DFT results

Crystal  Symmetry  System  Functional  Result
HfOI2  R3m, no. 160  external pressure of 0.5 GPa  HSE03  calculated bandgap 1.61 eV
Ga5Fe  I4/mcm, no. 140  -  HSE12  calculated bandgap 0.00 eV
InCuAuHf  F-43m, no. 216  -  SevenNet-0 (machine-learned potential)  lowest optical phonon frequency at Γ (imaginary shown as negative) 82.62 cm⁻¹
RuAgCsCl6  P312, no. 149  -  PBEsol  cell volume per atom 31.1 Å³/atom
PdMn5  Amm2, no. 38  -  PBEsol  cell volume per atom 11.0 Å³/atom
SnPb3  Pmmn  on the lattice of GePb3  LDA  calculated bandgap 0.00 eV
GaPd2  I4/mcm, no. 140  -  PBEsol+SOC  density of states within about 0.2 eV of the Fermi energy 0.392 states/eV per atom
MnCaTeSO8  P3m1, no. 156  with the lattice vectors of CaMgTeSO8  PBEsol  largest single-site spin moment (m_max) 4.360 μB